Calculated properties

When Ca2Cu(PO4)2 (space group P-1) is calculated with r2SCAN+U, the G is 27 GPa and the modulus of elasticity is 73 GPa.
When Mg₁₄CdBi (space group P6̄m2) is calculated with r2SCAN meta-GGA, the G is 19 GPa and the modulus of elasticity is 49 GPa.
We ran r2SCAN meta-GGA on Si3C (space group P-4m2) and found that its G is 96 GPa and its modulus of elasticity is 231 GPa.
We ran r2SCAN+rVV10 on Zr₄TaN₄ (space group I4/m) and found that its G is 146 GPa and its modulus of elasticity is 366 GPa.